crystal	system	theory	remark	result
missing O atom near the interface of amorphous Al2O3 with amorphous InGa3Zn2O8	4.2 Å into the amorphous Al2O3 from interface 1, at a site bonded to 4 Al, Fermi level at the VBM of amorphous InGa3Zn2O8, against O2 molecules	r2SCAN	one site in one model; not checked against measurements	formation energy, charge state +1 4.48 eV; formation energy, charge state 0 6.92 eV
interstitial O2 molecule in amorphous In-Ga-Zn oxide (In:Ga:Zn = 1:1:2)	at a site beside a void where it rests at charge 0 as a triplet O2 molecule, with O bonded to no metal, and O bonded to no metal, Fermi level at the conduction band minimum, against O2 gas	DD-PBE0	a learned potential made the glass; not checked against measurements, and a related check on crystals missed; without dispersion; one site in one model; includes a lasting rearrangement of the glass	formation energy of the defect in the -1 charge state -0.43 eV; formation energy of the defect in the -2 charge state -1.96 eV
Si(CH3)(OC(CH3)(CHC(CH3)(O)))/Co(0001) adsorption system	-	rev-vdW-DF2	this method missed its lab check	ΔE_form (ref. CH4(g), SiH4(g), H2O(g), H2(g)) 2.91 eV
surface-bound SiH3SiH on silicon-terminated tetragonal WSi2(112)	-	optB88-vdW//rev-vdW-DF2	the same calculation in rev-vdW-DF2 missed its lab check	E_f (vs. SiH4(g), H2(g)) -0.76 eV
Cu(CH3CH(CH3)NC(CH3)NC(CH3)CH3) adsorbed on Cu(111)	-	optB88-vdW//rev-vdW-DF2	the same calculation in rev-vdW-DF2 missed its lab check	formation energy relative to Cu(s), CH4(g), NH3(g) and H2(g) 6.49 eV
adsorbed H atom on I-precovered Ir(111), I precoverage 6.8 × 10¹⁴ cm⁻²	1.03 nm² cell	rev-vdW-DF2	this method missed its lab check on clean surfaces	energy of formation from H2(g) -0.02 eV; change in adsorption energy relative to the clean surface (positive = weaker binding) 0.49 eV
interstitial O2 molecule in amorphous In-Ga-Zn oxide (In:Ga:Zn = 2:1:2)	at a site beside a void where it rests at charge 0 as a triplet O2 molecule, with O bonded to no metal, and O bonded to Zn at 2.44 Å, Fermi level at the conduction band minimum, against O2 gas	HISS	a learned potential made the glass; not checked against measurements, and a related check on crystals missed; without dispersion; one site in one model; includes a lasting rearrangement of the glass	formation energy of the defect in the -1 charge state -0.12 eV; formation energy of the defect in the -2 charge state -0.79 eV
TiN adsorbed on N/Ti-terminated TiN(100)	-	RPBE//rev-vdW-DF2	the same calculation in rev-vdW-DF2 missed its lab check	ΔE_f (vs. Ti(s), NH3(g), H2(g)) 1.47 eV
one N atom replacing one O atom in amorphous In-Ga-Zn oxide (In:Ga:Zn atomic ratio 1:1:4)	at an O site originally bonded to Zn at 1.90 Å, Zn at 1.91 Å, In at 2.07 Å, Fermi level at the conduction band minimum, against ½N2 and ½O2	HISS	a learned potential made the glass; not checked against measurements, and a related check on crystals missed; one site in one model; may include the glass's own relaxation	formation energy of the defect in the -1 charge state 3.45 eV
atomic Ru adsorbed on Ru(0001) precovered with 9.8 NH per nm²	1.02 nm² cell	optB88-vdW//rev-vdW-DF2	the same calculation in rev-vdW-DF2 missed its lab check on clean surfaces	formation energy relative to the Ru bulk phase 2.25 eV; change in adsorption energy relative to the clean surface (positive = weaker binding) 0.99 eV
O at an interstitial site in amorphous In-Ga-Zn oxide (In:Ga:Zn = 4:2:3 at. ratio)	at a site where it rests at charge 0 as a peroxide ion, with O bonded to In at 2.11 Å, In at 2.29 Å, and O bonded to In at 2.17 Å, In at 2.21 Å, Fermi level at the conduction band minimum, against ½O2	HSE06	a learned potential made the glass; not checked against measurements, and a related check on crystals missed; one site in one model	formation energy of the defect in the 0 charge state 1.01 eV; formation energy of the defect in the -2 charge state -0.10 eV
CH3CCHCC adsorbed on the Mo(321) surface	-	RPBE//rev-vdW-DF2	the same calculation in rev-vdW-DF2 missed its lab check	E_f (vs. CH4(g), H2(g)) 5.12 eV
RuH2(PF3)3* on mixed Ru/Si-terminated RuSi(110) (CsCl structure)	-	r²SCAN+rVV10//rev-vdW-DF2	the same calculation in rev-vdW-DF2 missed its lab check	formation energy relative to Ru(s), HF(g), PH3(g) and H2(g) -8.86 eV
Al(acac)Cl adsorbed on Al-terminated θ-CuAl2(001)	acac: acetylacetonate	RPBE//rev-vdW-DF2	the same calculation in rev-vdW-DF2 missed its lab check; the surface itself rearranges	reaction energy of formation from solid aluminum and the gases CH4, H2O, HCl and H2 3.07 eV
Ni(tmeda)(CH3)Cl adsorbed on Ni(111)	tmeda: tetramethylethylenediamine	r²SCAN+rVV10//rev-vdW-DF2	the same calculation in rev-vdW-DF2 missed its lab check	reaction energy of formation from solid nickel and the gases CH4, NH3, HCl and H2 4.46 eV
one F atom replacing one O atom in amorphous In-Ga-Zn oxide (In:Ga:Zn atomic ratio 10:1:1)	at an O site originally bonded to Ga at 1.87 Å, In at 2.19 Å, In at 2.31 Å, Fermi level at the conduction band minimum, against ½F2 and ½O2	DD-PBE0	a learned potential made the glass; not checked against measurements; one site in one model; includes a lasting rearrangement of the glass	formation energy of the defect in the -1 charge state 1.20 eV